{"compound": "Ag2Cu2Al(110) surface", "space_group": "I4mm, No. 107", "system": "4.2 Å slab", "method": "PBE+D4", "remark": "doubtful: it includes the strain energy of another functional's geometry", "surface energy σ [J/m²]": 1.6}
{"compound": "rock-salt columbium carbide(110) surface", "space_group": "Fm-3m, No. 225", "system": "11.0 Å slab", "method": "SevenNet-l3i5 (machine-learned potential)", "surface energy σ [J/m²]": 2.5, "observed": "NbC (Fm-3m): mean surface energy = 2.35 J/m²"}
{"compound": "Ti2PtNiSi2", "space_group": "P21/m", "system": "(010) surface, 7.4 Å film", "method": "PBEsol", "surface energy σ [J/m²]": 2.7}
{"compound": "RuPtGeSi(100) surface", "space_group": "P21, No. 4", "system": "9.6 Å slab", "method": "PET-OMAD-S (machine-learned potential)", "surface energy σ [J/m²]": 1.0}
{"compound": "Ni2AuIn2(11-20) surface", "space_group": "P3m1, No. 156", "system": "4.3 Å slab", "method": "r²SCAN", "remark": "doubtful: it includes the strain energy of another functional's geometry", "surface energy σ [J/m²]": 1.1}
{"compound": "α-cristobalite silicon(IV) oxide(001) surface", "space_group": "P41212, No. 92", "system": "7.1 Å slab", "method": "PBE", "surface energy σ [J/m²]": 1.9, "observed": "SiO2 (phase not stated): mean surface energy = 0.287 J/m² (surface free energy in vacuo)"}
{"compound": "Co2Ag2Al3", "space_group": "Cm", "system": "(010) surface, 4.3 Å film", "method": "EAM (force field)", "surface energy σ [J/m²]": 1.4}
{"compound": "TiAl2(100) surface", "space_group": "Cmmm, No. 65", "system": "3.9 Å slab", "method": "PBEsol", "surface energy σ [J/m²]": 1.9}
{"compound": "D019 Ti3Sn(0001) surface", "system": "9.5 Å slab", "method": "PBE", "surface energy σ [J/m²]": 1.5}
{"compound": "SnSiO4(100) surface", "space_group": "Pmn21, No. 31", "system": "7.4 Å slab", "method": "PBEsol+D3(BJ)", "remark": "doubtful: it includes the strain energy of another functional's geometry", "surface energy σ [J/m²]": 2.1}
{"compound": "Ta2WCN2(010) surface", "space_group": "Amm2, No. 38", "system": "5.8 Å slab", "method": "PBEsol", "surface energy σ [J/m²]": 3.6}
{"compound": "PdSe2", "space_group": "Pa-3", "system": "(100) surface, 6.2 Å film", "method": "PET-OMat-S (machine-learned potential)", "surface energy σ [J/m²]": 0.2}